First-principles data

gas-phase dissociation Co(CO)2(NO)(SMe2)⁺ → Co(CO)2(NO)⁺ + Me2S / ωB97M-V//ωB97X-D3(BJ) (remark: not checked against measurements; far from the other functionals; spin-contaminated) / ΔE_diss(0 K): 1.60 eV
4H-silicon carbide, (F_C + Ti_Si) complex, 4H polytype, charge +3, on the C site with 4 Si at 1.88 to 1.90 Å and the Si site with 4 C at 1.88 to 1.89 Å, atom: F with 3 Si at 1.92 to 2.36 Å and 1 Ti at 2.02 Å, part of the defect / HSE06 ΔSCF on r2SCAN geometries (remark: such values missed their lab check, which had only other elements) / F 1s BE shift referenced to the fluorine-on-carbon defect with charge +1: 1.52 eV
a-InGaZnO (In:Ga:Zn = 2:3:1), O atom (neighbours Ga at 1.96 Å (which has 5 O), Zn at 1.98 Å (4 O), In at 2.07 Å (5 O), In at 2.48 Å (6 O)), defect-free quenched configuration #2, spectral broadening 1 eV, measured ZnO peak used as the energy calibration standard / r2SCAN with a full core hole (remark: such values missed their lab check; a learned potential made the glass) / E_onset (O K-edge, σ = 0.25 Mb): 531.61 eV / E_centroid (O K-edge XAS, 528–548 eV): 538.77 eV / position of the 1st of 3 absorption peaks at the O K edge: 534.5 eV / position of the 2nd of 3 oxygen K-edge absorption peaks: 538.3 eV / O K-edge photoabsorption peak location (no. 3 of 3): 546.0 eV
zinc-blende GaP (F-43m), O on P's site next to Te on P's site, charge +1, spin 1/2, about C1 symmetry, nucleus: Ga with 3 P at 2.36 to 2.37 Å, with the most spin / HSE06 (remark: this charge is never the stable one; the isotropic part lacks core polarization) / smallest-magnitude principal value of the ⁶⁹Ga hyperfine tensor: 1568 MHz / middle principal value of A(⁶⁹Ga) by magnitude: 1568 MHz / ⁶⁹Ga A-tensor eigenvalue of largest magnitude: 1812 MHz
alpha-quartz silica, (Zr_Si + Li_i) complex, total spin moment of 0 μB in the +1 charge state and 1 μB in the 0 charge state / HISS (remark: from an extrapolated curve; such barriers missed their lab check, and real ones can be far lower) / classical electron capture barrier at charge +1 from the configuration coordinate diagram: 0.14 eV
polar orthorhombic (Pca21) HfO2 with Ba on 6.25% of the cation sites and Nb on 12.5% of the cation sites, stress-free, one quasi-random Hf26Nb4Ba2O64 cell, uniform polarization reversal through the tetragonal structure / r2SCAN+rVV10 / saddle-point volume per cation site: 34.24 Å^3 / calculated band gap Eg (at the transition state): 3.1 eV
monoclinic hafnium oxide (P21/c), Ag_Hf center, charge -2, spin 1/2, about C1 symmetry, nucleus: Ag with 4 O at 2.06 to 2.23 Å, part of the defect and with the most spin / r2SCAN on HSE06 geometries (remark: transition-metal guests' couplings missed their lab check; the orbital term is left out, and may be large) / ¹⁰⁷Ag isotropic hyperfine parameter A_iso: 112 MHz / (A∥ − A_iso)/2 for ¹⁰⁷Ag: 31.8 MHz
AlN(000-1)-(2×2)-Al_ad, clean surface, reaction Si2H6(g) → SiH3* + SiH3* (dissociative adsorption; SiH3 goes to the N rest atom and SiH3 to the Al adatom) at an adatom and the nearest rest atom (bare Al and bare N), A = 1.00 nm² per surface cell / RPBE//r2SCAN+rVV10 (remark: not checked against measurements) / energy of the product relative to the separated reactants: -2.34 eV
AlAs (aluminum arsenide) (F-43m), knocked-on arsenic atom, PKA bonded to 4 Al, 144-atom supercell, T = 0 K, recoil about 3° off [-1-1-1] and 3° from the direction to a bonded neighbor, impact parameter 0.1 Å with the Al atom 2.5 Å ahead, single trajectory at a PKA energy of 11.9 eV / r2SCAN molecular dynamics / potential energy increase ΔU with respect to the ideal lattice after 7.12 fs: 1.16 eV / potential energy increase ΔU with respect to the ideal lattice after 9.26 fs: 2.04 eV / potential energy increase ΔU with respect to the ideal lattice after 13.95 fs: 4.14 eV / potential energy increase ΔU with respect to the ideal lattice after 19.43 fs: 4.66 eV / potential energy increase ΔU with respect to the ideal lattice after 26.92 fs: 4.01 eV / potential energy increase ΔU with respect to the ideal lattice after 40.55 fs: 5.32 eV
GaAs (gallium arsenide), (Se_As + V_Ga) complex, charge 0, spin 1, about Cs symmetry, nucleus: Ga with 4 As at 2.46 to 2.48 Å, 4.52 Å from the atom with the most spin, mean of 2 alike / HSE06 (remark: the ground state is unsure; the isotropic part lacks core polarization) / isotropic hyperfine parameter a(⁶⁹Ga): 17.6 MHz / axial hyperfine coupling constant b of ⁶⁹Ga (with A∥ = a + 2b): 4.76 MHz
reaction Ir(cyclo[CCH2CH2CHCHCH2CH2CH])(MeCp)* → Ir(MeCp)* + cyclo[CCH2CH2CHCHCH2CH2CH]* on Ir(111) / harmonic transition-state theory on r2SCAN+rVV10//rev-vdW-DF2 (remark: the same calculation in rev-vdW-DF2 missed its lab check on barriers; an adsorbate's ring lies on the surface, and has nearly left its metal; only an estimate, as no saddle converged) / log10 of the rate constant of the forward reaction in s⁻¹ at 200 °C: -5.1 / log10 of the rate constant of the forward reaction in s⁻¹ at 300 °C: -1.7 / log10 of the rate constant of the forward reaction in s⁻¹ at 400 °C: 0.6
gas-phase reaction CH2CCHCHCHCCH → CH2CCHCCCCH + H2 / RPBE//PBE0-D3(BJ) (remark: not checked against measurements) / reaction enthalpy at 298 K: 151.5 kJ mol⁻¹
β-gallium oxide (C2/m), (Sn_Ga + O_i) complex, charge 0, spin 1/2, on the Ga site with 6 O at a mean 2.00 Å, about C1 symmetry, nucleus: Ga with 6 O at 1.93 to 2.10 Å, 2.77 Å from the atom with the most spin / PBEsol on HSE06 geometries (remark: this charge is never the stable one; the isotropic part lacks core polarization) / isotropic hyperfine parameter a(⁶⁹Ga): -17.4 MHz / axial hyperfine coupling constant b of ⁶⁹Ga (with A∥ = a + 2b): -0.32 MHz
bare (100)-oriented germanium surface with asymmetric dimers in a primitive (2×2) pattern, N atom (in C6H18N3Sn; bonded to 2 C and Sn) of reacted Sn(NMe2)4 (split into C6H18N3Sn (on Ge) and C2H6N (on Ge)), at a coverage of 0.78/nm² / HSE06 ΔSCF on r2SCAN+rVV10 geometries (remark: its lab check passed, but had no case like this; other products may be lower) / N 1s core ionization energy (relative to the vacuum level of the surface with no adsorbate, calibrated using one experimental peak): 402.60 eV
short-circuit capacitor model of (001) HfO2 in the monoclinic P21/c structure, contacted on both sides by TaN(111) with Ta termination, 8 cation planes thick, clamped to the polar phase's lattice, twofold axis a along the polar phase's long axis, rock-salt TaN strained to fit the film, abrupt single-domain model / r2SCAN+rVV10 (remark: not checked against measurements) / second in-plane principal strain ε2 of the electrode lattice-matched to the film (tension positive): -3.1 % / maximum principal strain of the electrode matched to the film (tensile positive): -2.8 %
Ag (silver), vacancy-assisted diffusion of substitutional molybdenum on silver sites, path: the lowest for long-range travel / r2SCAN (remark: a rival form or path lies close; the same calculation in PBEsol missed its lab check) / lowest eigenvalue of the saddle-point elastic dipole tensor relative to the orientation-averaged ground state (positive for lattice expansion): -1.7 eV / middle principal value of the elastic dipole difference between the transition state and the orientational average of the ground state, positive for expansion: 1.7 eV / ΔP_max, largest principal elastic dipole of the transition state after subtracting the orientation-averaged ground-state dipole (positive for dilatation of the crystal): 5.6 eV